Computed values

crystal & symmetry & system & functional & remark & result \\
\hline
MgO4SnZn (001) & P4_322 & - & r2SCAN & may be polar & surface energy per unit area 1.82 J/m^2 \\
Nd2MgIr2 & P4/mbm & - & r2SCAN & - & ΔH_f -0.56 eV/atom \\
beta-Mn-type Al2CMo3 (211) & - & - & r2SCAN+rVV10 & - & surface energy per unit area 2.57 J/m^2 \\
O6Pb2TiZr & P4mm & neutral point defect V(O) & r2SCAN with the RPA's correction & - & RPA-corrected E_f(V_X) for the most electronegative element X 5.65 eV \\